Computed values

With r2SCAN+rVV10, we obtain for H2 adsorbed on a full inhibitor layer of acetylacetone (enol) (bound by Hacac → C5H7O2* + ½ H2; 2.5 per nm²) on bare Ru(0001) (1.57 nm² cell) (remark: the adsorbed molecule has a nearly broken bond) a closest H···Ru contact, H of the molecule to Ru of the surface of 1.70 Å, an adsorption-induced strain of the molecule's most stretched H–H bond of 25 % and a net QTAIM (Bader) charge of the adsorbed species of -0.08 e.